First-principles data

We ran PBEsol ΔSCF on r2SCAN+rVV10 geometries on an N atom (bonded to 2 C and Si, and to Hf of the surface) of intact adsorbed SiH2(NMe2)2 on OH-terminated amorphous HfO2 (6.7 OH nm⁻²) (adsorption density 0.84 nm⁻²) (remark: not checked against measurements; one small patch, and a learned potential made the glass) and found that its core-level N 1s binding-energy shift (relative to N bonded to 2 C and Si in gaseous SiH2(NMe2)2) is -0.55 eV.